Computed values

zincblende Zn0.67Mg0.33O with 12.5% Al and 6.25% charge-compensating vacancies on the cation sublattice, stress-free, one quasi-random Zn23Mg16Al6O48 cell
functional: HSE06 on r2SCAN+rVV10 geometries
remark: this method missed its lab check
calculated band gap E_g (counting any defect levels): 3.0 eV

zinc blende AlN with Ga on 16.7% of the cation sites and Gd on 16.7% of the cation sites, stress-free, one quasi-random Al32Ga8Gd8N48 cell
functional: HSE06 on r2SCAN+rVV10 geometries
remark: this method missed its lab check; 4f levels left out
calculated band gap E_g (counting any defect levels): 4.0 eV

perovskite SrZrO3 with 2 In substituting for Zr and 1 O vacancy per 8 formula units, lowest arrangement found, stress-free, space group Pm
functional: HSE06 on r2SCAN+rVV10 geometries
remark: not checked against measurements
calculated band gap E_g: 3.8 eV

antipolar Pbca phase of Hf0.5Zr0.5O2 with 6.25% Sn substitution on the cation sublattice, clamped to the polar phase's (111) plane at -2% biaxial strain, in its own lowest orientation, one quasi-random Hf15Zr15Sn2O64 cell
functional: HSE06 on r2SCAN+rVV10 geometries
remark: not checked against measurements
calculated band gap E_g (counting any defect levels): 5.6 eV

tetragonal polymorph of ZrO2 (P42/nmc) with 6.25% of its cation sites taken by La and 3.12% by Mo, stress-free, one quasi-random Zr29La2MoO64 cell
functional: HSE06 on r2SCAN+rVV10 geometries
remark: not checked against measurements
calculated band gap E_g (counting any defect levels): 3.8 eV

a 6-layer stack of WSe2 in AbA BcB CaC AbA BcB AbA stacking, sites lettered from the bottom, anions in capitals
functional: HSE06 on r2SCAN+rVV10 geometries
remark: not checked against measurements
calculated band gap E_g: 1.6 eV

tetragonal (P42/nmc) HfO2 with Y on 6.25% of the cation sites and P on 6.25% of the cation sites, stress-free, one quasi-random Hf28Y2P2O64 cell
functional: HSE06 on r2SCAN+rVV10 geometries
remark: not checked against measurements; the tetragonal cell is distorted, and is tetragonal only on average
calculated band gap E_g (counting any defect levels): 6.2 eV

zinc blende AlN with Be on 8.33% of the cation sites and Zr on 8.33% of the cation sites, stress-free, one quasi-random Al40Be4Zr4N48 cell
functional: LDA
remark: the same calculation in HSE06 missed its lab check
calculated band gap E_g (counting any defect levels): 2.5 eV

(Y, V) co-doped monoclinic HfO2 (P21/c) with 6.25% Y and 6.25% V on the cation sites, stress-free, one quasi-random Hf28Y2V2O64 cell
functional: PBEsol
remark: not checked against measurements
calculated band gap E_g (counting any defect levels): 1.8 eV

SnSSe/SnSe2 van der Waals bilayer in AbC AbC stacking, upper SnSSe layer with Se facing SnSe2, S facing vacuum and Sn in between, sites lettered from the bottom, anions in capitals, strained to a common lattice
functional: HSE06 on r2SCAN+rVV10 geometries
remark: not checked against measurements
calculated band gap E_g: 1.4 eV

tetragonal polymorph of HfO2 (P42/nmc) with 6.25% of its cation sites taken by Sr and 6.25% by W, stress-free, one quasi-random Hf28Sr2W2O64 cell
functional: PBEsol
remark: not checked against measurements; the tetragonal cell is distorted, and is tetragonal only on average
calculated band gap E_g (counting any defect levels): 2.7 eV

wurtzite ZnO containing 8.33 at.% cadmium relative to total cations, (0001) film at +1% biaxial strain, one quasi-random Zn44Cd4O48 cell
functional: HSE06 on r2SCAN+rVV10 geometries
remark: this method missed its lab check
calculated band gap E_g (counting any defect levels): 2.4 eV

Ca4Ti3O10 (Ruddlesden-Popper), (001) film at +2% biaxial strain, space group Pc
functional: r2SCAN+rVV10
remark: not checked against measurements; the Ruddlesden-Popper cell can't hold tilts that may lower it
calculated band gap E_g: 2.9 eV

α-In2Se3-type monolayer of GaInSSe2 with Se-Ga-S-In-Se stacking from the bottom, relaxed from a polar start, fourfold metal below and sixfold above
functional: HSE06 on r2SCAN+rVV10 geometries
remark: not checked against measurements
calculated band gap E_g: 1.3 eV

monolayer AlSe (GaSe type) on monolayer HfSe2, antiparallel-stacked, AbC BaaB, sites lettered from the bottom, anions in capitals, strained to a common lattice
functional: optB86b-vdW
remark: not checked against measurements
calculated band gap E_g: 0.5 eV

wurtzite GaN with 12.5% Mg and 12.5% Ge on the cation sublattice, stress-free, one quasi-random Ga36Mg6Ge6N48 cell
functional: HSE06 on r2SCAN+rVV10 geometries
remark: this method missed its lab check
calculated band gap E_g (counting any defect levels): 2.6 eV

planar-constrained hexagonal h-AlN with 8.33% of the cations replaced by Ca and 8.33% by Ti, clamped to the wurtzite phase's (0001) plane at -3% biaxial strain, one quasi-random Al40Ca4Ti4N48 cell
functional: r2SCAN
remark: the same calculation in HSE06 missed its lab check
calculated band gap E_g (counting any defect levels): 1.7 eV

m-ZrO2 in P21/c co-substituted on the anion sublattice by N (1.56%) and Cl (1.56%), stress-free, Zr32O62NCl cell
functional: HSE06
remark: not checked against measurements
calculated band gap E_g (counting any defect levels): 5.0 eV

ML ZrS2/ML Al2Se3 vdW heterostructure (Al2Se3 in the polar α-In2Se3 phase), 1×1 on 1×1 cells, the polar layer strained to fit, the polar layer's dipole away from ZrS2, which lies on its sixfold side
functional: HSE06 on r2SCAN+rVV10 geometries
remark: not checked against measurements
calculated band gap E_g: 1.9 eV

wurtzite AlN with 8.33% Mg and 8.33% Zr on the cation sublattice, (0001) film at -2% biaxial strain, one quasi-random Al40Mg4Zr4N48 cell, lowest unconstrained path found for polarization reversal in 48 formula units
functional: HSE06 on r2SCAN+rVV10 geometries
calculated band gap E_g (at the transition state): 3.4 eV

non-polar orthorhombic (Pbcn) Hf0.5Zr0.5O2 with S on 1.56% of the anion sites, stress-free, one quasi-random Hf16Zr16O63S cell
functional: r2SCAN+rVV10
remark: not checked against measurements
calculated band gap E_g (counting any defect levels): 4.3 eV

antipolar orthorhombic (Pbca) Hf0.5Zr0.5O2 with Ba on 3.12% of the cation sites and compensating vacancies on 1.56% of the O sites, clamped to the polar phase's (111) plane at -1% biaxial strain, in its own lowest orientation, one quasi-random Zr16Hf15BaO63 cell
functional: HSE06 on r2SCAN+rVV10 geometries
remark: not checked against measurements
calculated band gap E_g (counting any defect levels): 5.5 eV

iron-doped AlN, rocksalt phase, doping level 8.33% of cation sites, stress-free, one quasi-random Al44Fe4N48 cell
functional: LDA
remark: the same calculation in HSE06 missed its lab check; an electronic state is unsure
calculated band gap E_g (counting any defect levels): 0.0 eV

magnesium-doped ZnS, rocksalt phase, doping level 8.33% of cation sites, stress-free, one quasi-random Zn44Mg4S48 cell
functional: LDA
remark: the same calculation in HSE06 missed its lab check
calculated band gap E_g (counting any defect levels): 0.4 eV